DFT results

When Pa2AsN2 in P-3m1 is calculated with r2SCAN meta-GGA, the interband contribution to ε2 at 0.5 eV is 10, the interband contribution to ε2 at 0.75 eV is 7.7, the interband contribution to ε2 at 1 eV is 10, the interband contribution to ε2 at 1.25 eV is 4.3, the interband contribution to ε2 at 1.5 eV is 3.3 and the interband contribution to ε2 at 2 eV is 10.

We ran r2SCAN meta-GGA on In3AgPtPdY3 in P-6 and found that its shear modulus is 41.0 GPa, its modulus of elasticity in tension is 107 GPa, its transverse contraction ratio is 0.31, its ρ is 8.52 g/cm³, its bulk modulus is 91.5 GPa and its universal anisotropy index A^U is 0.83.

We ran r2SCAN+U on LaCuFeO6 in P1 and found that its largest on-site spin moment (sphere-integrated) is 3.76 Bohr magnetons.

When CH6LiN5O5 in P2_1/c is calculated with r2SCAN+rVV10, the density-of-states mass of conduction electrons is 30 m₀, the effective density of states for electrons at room temperature is 4.1e+21 per cm³, the spacing of the two lowest CBs is 0.00 eV, the hole effective mass is 21 m₀, the density-of-states mass md* for holes is 20 m₀ and the VB effective density of states at room temperature is 2.2e+21 per cm³.

We ran r2SCAN+rVV10 shifted to the HSE06 gap on CsSr2Br5 in Immm and found that its zero-frequency electronic refractive index is 1.76, its high-frequency relative permittivity is 3.10, its index of refraction n for 589 nm light is 1.79, its optical birefringence (λ → ∞) is 0.019, its Δn at 589 nm is 0.021 and its Abbe no. is 36.

When Pd6InSn in P4/mmm is calculated with r2SCAN meta-GGA, the C_abs/V of a small sphere in water (400–700 nm) is 14 μm²/μm³ and the C_abs/V of a small sphere in water (700–1350 nm) is 3.4 μm²/μm³.

We ran r2SCAN+rVV10 on SmTlP2Se6 in P2_1 and found that its ratio of bulk to shear moduli (K/G) is 1.95, its longitudinal sound velocity is 2.95 km s⁻¹, its transverse sound velocity is 1.63 km s⁻¹, its mean sound velocity vm is 1.82 km s⁻¹, its Debye temperature is 182 K and its amorphous limit of the lattice thermal conductivity is 0.39 W m⁻¹ K⁻¹.

When HfCs2Cl2F4 in C2/m is calculated with r2SCAN+rVV10, the density-of-states mass of conduction electrons is 4.3 m₀, the effective density of states for electrons at room temperature is 2.2e+20 per cm³, the spacing of the two lowest CBs is 0.00 eV, the hole effective mass is 3.7 m₀, the density-of-states mass md* for holes is 7.7 m₀ and the VB effective density of states at room temperature is 5.4e+20 per cm³.

When Pd14Ag2Te9 in I4/m is calculated with r2SCAN meta-GGA, the bare intraband plasma frequency ħω_p is 2.32 eV, the lowest principal unscreened plasma frequency is 1.95 eV, the localized surface plasmon resonance quality factor −ε1/ε2 at 633 nm is 0.43, the solar-weighted absorptance of an optically thick sample is 40 %, the light transmittance τv of a 10 nm layer is 31 % and the mean ε2 over 800–2500 nm (interband only, no Drude term) is 45.

When LaAg2Ga2 in I4/mmm is calculated with r2SCAN meta-GGA, the Vzz(Ga) is 1.70 ×10²¹ V/m², the Ga quadrupolar asymmetry parameter ηQ is 0.00, the Ga NQCC (absolute value) is 7.04 MHz and the highest NQR transition frequency for Ga is 3.52 MHz.

We ran r2SCAN meta-GGA on Hf4Fe3Al16 in P4/mmm and found that its magnetization M is 0.00 μB per atom.

When AuPt8Ca3 in R3m is calculated with r2SCAN meta-GGA, the calculated band gap Eg is 0.00 eV.

When RhInZnO4 in Imma is calculated with r2SCAN meta-GGA, the ΔE_hull is 30 meV atom⁻¹, the atomization energy per atom is 4.39 eV per atom and the ρ is 6.96 g/cm³.

When Bi5Co5Nb4 in I-4 is calculated with r2SCAN meta-GGA, the average Bader charge of Nb is 1.10 e, the average Bader charge of Co is -0.68 e and the average Bader charge of Bi is -0.21 e.

We ran r2SCAN+U on CaV2HP3O12 in P2_1/c and found that its ΔE_hull is 2 meV atom⁻¹ and its ρ is 3.43 g/cm³.

When Cu4Li3KF12 in C2/m is calculated with HSE06 hybrid DFT, the calculated smallest valence-to-conduction band separation at the same k-point is 4.53 eV.